Al₅CuNi₂ (R3m, no. 160), (11-20) surface, 6.9 Å film by r2SCAN meta-GGA -> ⟨dNN⟩ 2.433 Å, vertical distance between the film's topmost and bottommost nuclei 5.730 Å, minimum atomic pair distance r_min 2.294 Å
HgAg₂GeSTe₃ (Cm, no. 8), S-site As, 1 in 4 by r2SCAN meta-GGA -> energy of substitution 1.12 eV
zinc-blende Si₀.₅Ge₀.₅, Si-site Au, 12.5% Au by TASK (remark: doubtful) -> total magnetic moment per cell 0.468 Bohr magnetons, maximum local spin moment 0.058 Bohr magnetons
InCu₂Au₃ (Cmmm, no. 65), (010) surface, 12.9 Å film by HSE06 hybrid DFT -> work function 4.52 eV